At the transition-state theory on rev-vdW-DF2//r2SCAN+rVV10 level, the reaction Si-H* + RuCp2 → Si-Ru(C5H5)* + CpH (RuCp2 = bis(cyclopentadienyl)ruthenium) on Si(100)-(2×1), with one NH2 and one H on each dimer, and every NH2 on the same side of the row (1.18 nm² cell, gas at 10 Pa) (remark: this method missed its lab check on sticking probabilities) shows a log10 of the net rate per site in s⁻¹ at 150 °C, ignoring competing reactions of -18.0, a log10 of the net rate per site in s⁻¹ at 250 °C, ignoring competing reactions of -14.4, a log10 of the net rate per site in s⁻¹ at 350 °C, ignoring competing reactions of -11.9 and a log10 of the net rate per site in s⁻¹ at 450 °C, ignoring competing reactions of -10.1.
At the transition-state theory on r2SCAN+rVV10 level, the reaction Mo(CO)6 → Mo(CO)5* + CO* at a full inhibitor layer of 1-hexyne (bound by BuCCH → C6H9* + ½ H2; 5.6 per nm²), less one molecule per cell, on clean (100) surface of TiN (1.78 nm² slab cell, gas phase at 10 Pa) (remark: not checked against measurements; from a constrained structure, not a true saddle; the product can fall back, so it assumes a further step that takes 1 s; with estimated vibrations) shows a log10 of the net rate per site in s⁻¹ at 150 °C, ignoring competing reactions of -16.7, a log10 of the net rate per site in s⁻¹ at 250 °C, ignoring competing reactions of -16.6 and a log10 of the net rate per site in s⁻¹ at 350 °C, ignoring competing reactions of -16.4.
At the transition-state theory on optB88-vdW//r2SCAN+rVV10 level, the reaction CCTBA → Co2(CO)5(C6H10)* + CO* (CCTBA = dicobalt hexacarbonyl tert-butylacetylene) at a full inhibitor layer of aniline (bound by aniline → C6H6N* + ½ H2; 5.4 per nm²), less one molecule per cell, on clean Cu(111) (1.48 nm² slab cell, gas phase at 10 Pa) (remark: not checked against measurements; a higher saddle may lie on the way; a product has no bond to the surface, and might desorb; a surface atom is drawn up, over an unknown barrier; an unconfirmed saddle; the product can fall back, so it assumes a further step that takes 1 s; with estimated vibrations) shows a log10 of the net rate per site in s⁻¹ at 150 °C, ignoring competing reactions of -23.8, a log10 of the net rate per site in s⁻¹ at 250 °C, ignoring competing reactions of -21.6 and a log10 of the net rate per site in s⁻¹ at 350 °C, ignoring competing reactions of -20.3.
At the transition-state theory on ωB97M-V//r2SCAN+rVV10 level, the reaction O-[C3H9Si]* + GaCl3 → O-GaCl2* + [C3H9Si]Cl at a full inhibitor layer of (dimethylamino)trimethylsilane (bound by SiMe3(NMe2) + H* → SiC3H9* + C2H7N; 2.5 per nm²) on a-HfO2 (6.7 OH/nm²) (1.19 nm² slab cell, gas phase at 10 Pa) (remark: not checked against measurements; one patch of a glass that a learned potential made; with estimated vibrations) shows a log10 of the net rate per site in s⁻¹ at 150 °C, ignoring competing reactions of -11.3, a log10 of the net rate per site in s⁻¹ at 250 °C, ignoring competing reactions of -6.7 and a log10 of the net rate per site in s⁻¹ at 350 °C, ignoring competing reactions of -3.5.
According to transition-state theory on optB88-vdW//r2SCAN+rVV10, the reaction C6H18NSi2* → CH2* + C5H16NSi2* at a full inhibitor layer of hexamethyldisilazane (bound by SiMe3(NHSiMe3) → Si2C6H18N* + ½ H2; 1.9 per nm²) on clean Ru(0001) (supercell area of 1.57 nm²) (remark: r2SCAN+rVV10 missed its lab check on layers' densities and losses; faster ways of decomposing weren't searched; the product can fall back, so it assumes a further step that takes 1 s; the products may lie far above their lowest places; with estimated vibrations) has a log10 of the net rate per site in s⁻¹ at 150 °C, ignoring competing reactions of 3.6, a log10 of the net rate per site in s⁻¹ at 250 °C, ignoring competing reactions of 2.8, a log10 of the net rate per site in s⁻¹ at 350 °C, ignoring competing reactions of 2.2 and a log10 of the net rate per site in s⁻¹ at 450 °C, ignoring competing reactions of 1.8.
At the transition-state theory on ωB97M-V//r2SCAN+rVV10 level, the reaction C4H11O3Si* + H2 → Si(nBu)(OH)3 + H* at a full inhibitor layer of butyltrihydroxysilane (bound by Si(nBu)(OH)3 + NH2* → SiC4H11O3* + NH3; 3.4 per nm²) on amorphous Si3N4 with surface densities of 4.3 NH2 and 4.3 NH per nm² (1.16 nm² slab cell, gas phase at 10 Pa) (remark: r2SCAN+rVV10 missed its lab check on layers' densities and losses; its edge-sharing tetrahedra may be unusually reactive; one patch of a glass that a learned potential made; the slab has a lower form) shows a log10 of the net rate per site in s⁻¹ at 150 °C, ignoring competing reactions of -33.3, a log10 of the net rate per site in s⁻¹ at 250 °C, ignoring competing reactions of -26.5, a log10 of the net rate per site in s⁻¹ at 350 °C, ignoring competing reactions of -21.9 and a log10 of the net rate per site in s⁻¹ at 450 °C, ignoring competing reactions of -18.5.
According to transition-state theory on HSE06-D3(BJ)//r2SCAN+rVV10, the reaction O-H* + Ru(EtCp)2 → O-Ru(EtCp)* + EtCpH (Ru(EtCp)2 = bis(ethylcyclopentadienyl)ruthenium) at a full inhibitor layer of octylphosphonic acid (bound by OctPO3H2 + OH* → PC8H18O3* + H2O; 4.1 per nm²), less one molecule per cell, on a-SiO2 (4.1 OH/nm²) (1.45 nm² slab cell, gas phase at 10 Pa) (remark: not checked against measurements; from a constrained structure, not a true saddle; one patch of a glass that a learned potential made; the reference layer relaxed to a lower form; the separated products may be too high; the slab has a lower form; with estimated vibrations) has a log10 of the net rate per site in s⁻¹ at 150 °C, ignoring competing reactions of -39.7, a log10 of the net rate per site in s⁻¹ at 250 °C, ignoring competing reactions of -32.8 and a log10 of the net rate per site in s⁻¹ at 350 °C, ignoring competing reactions of -28.0.
According to transition-state theory on rev-vdW-DF2//r2SCAN+rVV10, the reaction Ru(tmm)(CO)3 → C7H5O3Ru* + H* (by C-H scission; Ru(tmm)(CO)3 = tricarbonyl(trimethylenemethane)ruthenium) at a full inhibitor layer of aniline (bound by aniline → C6H6N* + ½ H2; 2.7 per nm²), less one molecule per cell, on clean W(110) (1.48 nm² slab cell, gas phase at 10 Pa) (remark: not checked against measurements; assumes that the H is carried off; with estimated vibrations) has a log10 of the net rate per site in s⁻¹ at 150 °C, ignoring competing reactions of 4.2, a log10 of the net rate per site in s⁻¹ at 250 °C, ignoring competing reactions of 4.2 and a log10 of the net rate per site in s⁻¹ at 350 °C, ignoring competing reactions of 4.1.